Simulation summary

When InScO3 (#194) is calculated with HSE06, the computed minimum direct energy gap is 3.946 eV.

When Rb2InBr4Cl (I4mm) is calculated with PET-OMat-S (machine-learned potential) (remark: without LO-TO splitting), the top zone-centre optical mode is 297 1/cm.